Calculated properties

We ran DFT-r2SCAN on orthorhombic LaAuAs2 [Fmm2] and found that its calculated band gap is 0.00 eV.
We ran DFT-r2SCAN on monoclinic KLaSiO4 [P21/c] (treated as non-magnetic) and found that its calculated band gap is 5.13 eV.
When monoclinic Cu2CdSnSe2S2 [C2] is calculated with DFT-HSE06, the calculated band gap is 0.95 eV.
When Cd2In2S5 [R3m] (start: r²SCAN) is calculated with GW (G0W0 from r2SCAN), the calculated band gap is 1.44 eV.
We ran DFT-HSE06 on monoclinic Mg8Sn8Sb15As [C2] and found that its calculated band gap is 0.95 eV.
We ran DFT-HSE06 on tetragonal Ag2GaBS4 [I-4] and found that its calculated band gap is 2.88 eV.
When Mg2HgCdSe4 [I-42m] is calculated with DFT-HSE06, the calculated band gap is 1.98 eV.
When monoclinic Y2O3 [C2/m] is calculated with DFT-HSE06, the calculated band gap is 5.62 eV. Experimentally, Y2O3 (Ia-3) has a band gap of 5.6 eV (approximate value).
We ran DFT-HSE06 on tetragonal Cd4TeS3 [I-42m] and found that its calculated band gap is 1.82 eV.
When monoclinic K2GeTe4 [P21/c] is calculated with DFT-HSE06, the calculated band gap is 1.79 eV.
When monoclinic Bi3OsTa12O36 [Cm] is calculated with DFT-HSE06, the calculated band gap is 2.72 eV.
We ran an optimally tuned hybrid with spin-orbit coupling on Ba2Ag2HfSe5 [C2/m] and found that its calculated band gap is 1.24 eV.
When triclinic SrMg7Cd8Te8Se8 [P1] is calculated with HSEsol, the calculated band gap is 1.92 eV.
We ran DFT-r2SCAN on monoclinic Sc8C4N [C2/m] and found that its calculated band gap is 0.00 eV.
We ran DFT-HSE06 on monoclinic CsYGeS4 [P21] and found that its calculated band gap is 3.58 eV.
We ran r2SCAN+rVV10 on tetragonal TiTaN [P4/nmm] and found that its calculated band gap is 0.00 eV.